Calculated properties

strained cells' levels (r2SCAN, without spin-orbit coupling) predicts that AgCu5O3 [P-3m1] (temperature: 600, bands: hse06, carriers: holes, doping: 19) has a hole deformation potential of 3.3 eV.

r2SCAN+rVV10 predicts that Sr<sub>8</sub>BiSb<sub>3</sub>Se<sub>2</sub> [C2] has an E<sub>form</sub> of -1.5 eV atom⁻¹.

HSE06 predicts that In<sub>4</sub>Ga<sub>4</sub>GeSiTe<sub>8</sub> [P-4] has a calculated bandgap energy of 1.6 eV.

HSE06 gives Cs<sub>4</sub>B<sub>6</sub>Bi<sub>5</sub>Sb<sub>6</sub> [R3] a calculated bandgap energy of 0.8 eV.